Within DFT (PBEsol), MgHgO2 (R-3m) (+2.4% uniaxial deformation along [0001]) is found to have an elastic strain energy of 8.857 meV/atom and a uniaxial stress (tension positive) of 8.960 GPa. Within DFT (r2SCAN), Y2Pt2Sn (Immm) is found to have a mean atomic volume of 22 Å³/atom.